First-principles data

Ba3SrCa2S6 in C2/m by r2SCAN+rVV10 shifted to the HSE06 gap => optical absorption edge at 1 μm⁻¹ (direct transitions only) 3.49 eV, calculated absorption edge offset above E_g 0.41 eV, optical absorption edge at 10 μm⁻¹ (direct transitions only) 3.69 eV, direct absorption coefficient at 589 nm 0.00 per μm, maximum theoretical PV efficiency for a 0.5-micrometer-thick absorber (direct absorption only) 1.1 %
La3PdSn3 in C2/m by DFT (r2SCAN) => mean net atomic charge of La from Bader analysis 1.38 e, mean net atomic charge of Pd from Bader analysis -1.05 e, mean net atomic charge of Sn from Bader analysis -1.03 e
ScTi2Ir2 in Cmcm by DFT (r2SCAN) => DOS at the Fermi level (SOC included) 0.55 per eV per atom, cohesive energy E_c including the spin-orbit interaction 6.03 eV per atom
(NH4)2Cd3(SO4)3(OH)2·2H2O in Cmc2_1 by r2SCAN+rVV10 => conduction-band effective mass 0.55 m_e
C10H8Cl2N2S2Sn in C2/c by r2SCAN+rVV10 => conduction-band effective mass 4.40 m_e
CsTlTiI6 in P312 by r2SCAN+rVV10 => mean atoms-in-molecules (AIM) basin volume for Cs 40.8 Å^3, mean atoms-in-molecules (AIM) basin volume for Tl 33.2 Å^3, mean atoms-in-molecules (AIM) basin volume for Ti 10.6 Å^3, mean atoms-in-molecules (AIM) basin volume for I 51.9 Å^3
Sc3CuZn2 in Cmmm by DFT (r2SCAN) => mean interband ε″ (800–2500 nm) 12
NaInSnS4 in I-4 by r2SCAN+rVV10 => convex hull distance ΔE_hull 81 meV per atom, cohesive energy per atom 3.58 eV per atom, crystal density 3.47 g/cm3, formation energy per atom including spin-orbit coupling -0.787 eV per atom [measured: NaInSnS4 (hexagonal): density 3.102 g/cm³ (X-ray density)]
Ba3ScSb3 in P2_1/c by r2SCAN+SOC => valence-band spin-splitting energy 0.00 meV, k-linear spin-splitting coefficient of the valence band 0.00 eV Å, spin splitting of the conduction band 0.00 meV, linear spin-splitting coefficient of the conduction band 0.00 eV Å
Bi2GeSe4 in R3m by r2SCAN+rVV10 => conduction-band effective mass 0.41 m_e
HfZrMoPt in F-43m by DFT (r2SCAN) => N(E_F) 0.37 per eV per atom
TlBaFe2Br8 in P1 by r2SCAN+U+rVV10 => Tl-site V_zz -5.63 ×10²¹ V/m², Tl-site field-gradient asymmetry parameter 0.75, Ba-site V_zz 4.97 ×10²¹ V/m², Ba-site field-gradient asymmetry parameter 0.39, magnitude of the Ba quadrupole coupling constant 28.4 MHz, highest NQR transition frequency for Ba 14.5 MHz